Simulation summary

Calculations on BiMnO<sub>3</sub> (R3, No. 146) with r2SCAN (remark: not the ground state) yield a total magnetic moment per atom of 0.20 μ_B/atom. When BiMnO3 (phase not stated) is measured, the saturation moment per atom is 0.72 μB (bulk, low temperature, per perovskite unit cell).
Calculations on δ3-MoN (+1% equibiaxial strain in (0001), other strain components zero) with MACE-MPA-0 (machine-learned potential) yield an E<sub>strain</sub> of 4.270 meV atom⁻¹ and a direction-averaged in-plane stress σ<sub>ip</sub> (positive for tension) of 6.717 GPa.